Calculated properties

Compound & Symmetry & System & Method & Remark & Result \\
\hline
ordered GeSe$_{0.5}$Te$_{0.5}$ & No. 11 & sheet, 2 layers & rev-vdW-DF2 & doubtful: the cells may differ in a second way, such as a distortion that only some of them made, so their differences needn't come from the stated change & electron affinity (EA) 4.05 eV \\
MnP-type platinum monosilicide & - & (100) facet, 8.4 Å film & DFT-PBEsol & - & mean nearest-neighbour distance 2.383 Å; z$_{max}$ − z$_{min}$ of the slab's atomic positions 7.315 Å; separation of the closest pair of atoms 2.345 Å \\